Sc₄RhPt₅ (C2/m); r2SCAN; interband ε2 (0.5 eV) 96; interband ε2 (0.75 eV) 58; interband ε2 (1 eV) 40; interband ε2 (1.25 eV) 35; interband ε2 (1.5 eV) 25; interband ε2 (2 eV) 19